Calculated properties

According to r²SCAN, the point defect La_Mg⁰ in MgLa7 in Fm-3m, cubic (supercell of 32 atoms) has a mean radial shift ⟨Δr⟩ of the defect's first neighbours (negative if inward) of 0.075 angstrom and a greatest distance moved by any host atom of 0.075 angstrom.
At the r²SCAN level, the point defect V_Ca⁰ in CaLa2Zn3 in P4/mmm, tetragonal (supercell of 24 atoms) shows a mean radial shift ⟨Δr⟩ of the defect's first neighbours (negative if inward) of 0.045 angstrom and a greatest distance moved by any host atom of 0.133 angstrom.
At the r²SCAN level, the point defect V_Hf⁰ in HfZrNb2N4 in P3m1, trigonal (supercell of 32 atoms) shows a mean radial shift ⟨Δr⟩ of the defect's first neighbours (negative if inward) of 0.080 angstrom and a greatest distance moved by any host atom of 0.088 angstrom.
At the r²SCAN level, a neutral Si vacancy in Sn2GeSi in P-3m1 (32-atom cell) shows a mean radial shift ⟨Δr⟩ of the defect's first neighbours (negative if inward) of -0.487 angstrom and a greatest distance moved by any host atom of 2.005 angstrom.
According to HSE06+D3, the point defect S_Pt⁰ in HfTiPtS6 in P3m1, trigonal (supercell of 36 atoms) has a mean radial shift ⟨Δr⟩ of the defect's first neighbours (negative if inward) of 0.051 angstrom and a greatest distance moved by any host atom of 0.067 angstrom.
According to r²SCAN, a neutral Ni vacancy (site 1 of 4) in Sc3Ni8In in R3m (36-atom cell) has a mean radial shift ⟨Δr⟩ of the defect's first neighbours (negative if inward) of -0.025 angstrom and a greatest distance moved by any host atom of 0.032 angstrom.
According to r²SCAN, the point defect V_Ge⁰ (site 6 of 8) in TaMo2RuGe8 in Pm, monoclinic (supercell of 24 atoms) has a mean radial shift ⟨Δr⟩ of the defect's first neighbours (negative if inward) of -0.040 angstrom and a greatest distance moved by any host atom of 0.265 angstrom.
At the r²SCAN level, a neutral Sn vacancy in Y5Rh2Sn in Fmmm (32-atom cell) shows a mean radial shift ⟨Δr⟩ of the defect's first neighbours (negative if inward) of 0.032 angstrom and a greatest distance moved by any host atom of 0.107 angstrom.
At the r²SCAN level, the point defect Mg_Ga⁰ (3-fold site) in Mg2La3Ga9 in C2/m, monoclinic (supercell of 28 atoms) shows a mean radial shift ⟨Δr⟩ of the defect's first neighbours (negative if inward) of 0.083 angstrom and a greatest distance moved by any host atom of 0.302 angstrom.
At the r²SCAN level, a neutral Al-on-Ta antisite (site 2 of 3) in Zr3Ta3Al2C4 in P3m1 (36-atom cell) shows a mean radial shift ⟨Δr⟩ of the defect's first neighbours (negative if inward) of 0.014 angstrom and a greatest distance moved by any host atom of 0.055 angstrom.
According to r²SCAN, a neutral Ca vacancy in Ba3CaGa3 in P63/mmc (42-atom cell) has a mean radial shift ⟨Δr⟩ of the defect's first neighbours (negative if inward) of 0.013 angstrom and a greatest distance moved by any host atom of 0.510 angstrom.
According to GGA-PBEsol, the point defect V_Co⁰ (site 2 of 3) in Co7Pd in P-6m2, hexagonal (supercell of 24 atoms) has a mean radial shift ⟨Δr⟩ of the defect's first neighbours (negative if inward) of -0.013 angstrom and a greatest distance moved by any host atom of 0.139 angstrom.
At the r²SCAN+rVV10 level, a neutral Te vacancy (site 2 of 2) in MoSeTe in P-3m1 (36-atom cell) shows a mean radial shift ⟨Δr⟩ of the defect's first neighbours (negative if inward) of 0.080 angstrom and a greatest distance moved by any host atom of 0.167 angstrom.
At the r²SCAN level, a neutral Se vacancy (next to 3 Hg and 1 Zn) in Cd3Hg3Zn2Se8 in Cmm2 (32-atom cell) shows a mean radial shift ⟨Δr⟩ of the defect's first neighbours (negative if inward) of -0.332 angstrom and a greatest distance moved by any host atom of 0.919 angstrom.
At the r²SCAN level, a neutral O vacancy (next to 3 Cu and 1 Mg) in MgCu2O4 in Imma (28-atom cell) (remark: doubtful) shows a mean radial shift ⟨Δr⟩ of the defect's first neighbours (negative if inward) of 0.225 angstrom and a greatest distance moved by any host atom of 0.666 angstrom.
At the r²SCAN level, the point defect Si_Ge⁰ (next to 2 Ge and 2 Si) in ordered Ge2.5Si4.5C in Pm, monoclinic (supercell of 32 atoms) shows a mean radial shift ⟨Δr⟩ of the defect's first neighbours (negative if inward) of -0.030 angstrom and a greatest distance moved by any host atom of 0.043 angstrom.